{"formula": "strontium thiogallate", "sg": "Fddd", "xc": "r2SCANh", "ε(0)": 8, "experimental value": "static permittivity 14 (orthorhombic)"}